Calculated properties

With ωB97M-V//ωB97X-D3(BJ), we obtain for gaseous AlH3(thf) (name: trihydrido(tetrahydrofuran)aluminium) an E(cation//cation) − E(cation//neutral) of -1.26 eV.
Calculations on gaseous Nb(NMe2) (name: (dimethylamido)niobium) with ωB97M-V//ωB97X-D3(BJ) yield an E(cation//cation) − E(cation//neutral) of -0.22 eV and an energy change of the anion on relaxation from the neutral geometry of -0.03 eV.
With ωB97M-V//ωB97X-D3(BJ), we obtain for gaseous SiMeCl3 (name: trichloro(methyl)silane) an E(cation//cation) − E(cation//neutral) of -0.77 eV.
Calculations on gaseous GaOF (name: fluorooxogallium) with ωB97M-V//ωB97X-D3(BJ) yield an E(cation//cation) − E(cation//neutral) of -0.22 eV and an energy change of the anion on relaxation from the neutral geometry of -0.84 eV.
With ωB97M-V//ωB97X-D3(BJ), we obtain for gaseous MgMe(OH) (name: hydroxo(methyl)magnesium) an E(cation//cation) − E(cation//neutral) of -0.73 eV.
With ωB97M-V//ωB97X-D3(BJ), we obtain for gaseous GeCl3(NC4H8) (name: trichloro(pyrrolidino)germane) an E(cation//cation) − E(cation//neutral) of -0.84 eV.
With ωB97M-V//ωB97X-D3(BJ), we obtain for gaseous MoO2ClBr (name: bromochlorodioxomolybdenum) an E(cation//cation) − E(cation//neutral) of -0.31 eV and an energy change of the anion on relaxation from the neutral geometry of -0.61 eV.
With ωB97M-V//ωB97X-D3(BJ), we obtain for gaseous AlEt (name: ethylaluminium) an E(cation//cation) − E(cation//neutral) of -0.12 eV.
Calculations on gaseous MoOS (name: oxosulfidomolybdenum) with ωB97M-V//ωB97X-D3(BJ) yield an E(cation//cation) − E(cation//neutral) of -0.17 eV and an energy change of the anion on relaxation from the neutral geometry of -0.28 eV.
With ωB97M-V//ωB97X-D3(BJ), we obtain for gaseous ZnH(OMe) (name: hydrido(methoxo)zinc) an E(cation//cation) − E(cation//neutral) of -0.32 eV.
Calculations on gaseous NCl3 (name: nitrogen trichloride) with ωB97M-V//ωB97X-D3(BJ) yield an E(cation//cation) − E(cation//neutral) of -0.86 eV and a change in the anion's energy on relaxing from the neutral's geometry (the anion is much stretched) of -1.41 eV.
With ωB97M-V//ωB97X-D3(BJ), we obtain for gaseous SnCl4(PMe3) (name: tetrachloro(trimethylphosphine)tin) an adiabatic minus vertical energy of the cation (relaxed cation is a loose complex of fragments) of -1.35 eV and an energy change of the anion on relaxation from the neutral geometry of -1.22 eV.
With ωB97M-V//ωB97X-D3(BJ), we obtain for gaseous BMeCl2 (name: dichloro(methyl)borane) an E(cation//cation) − E(cation//neutral) of -0.57 eV.
Calculations on gaseous AlH2(SiMe3) (name: dihydrido(trimethylsilyl)aluminium) with ωB97M-V//ωB97X-D3(BJ) yield an E(cation//cation) − E(cation//neutral) of -0.85 eV and an energy change of the anion on relaxation from the neutral geometry of -0.18 eV.
Calculations on gaseous PtBr(CO)2 (name: bromodicarbonylplatinum) with ωB97M-V//ωB97X-D3(BJ) yield an E(cation//cation) − E(cation//neutral) of -0.34 eV and an energy change of the anion on relaxation from the neutral geometry of -0.78 eV.
Calculations on gaseous BH(NHMe)2 (name: bis(methylamino)borane) with ωB97M-V//ωB97X-D3(BJ) yield an E(cation//cation) − E(cation//neutral) of -0.20 eV.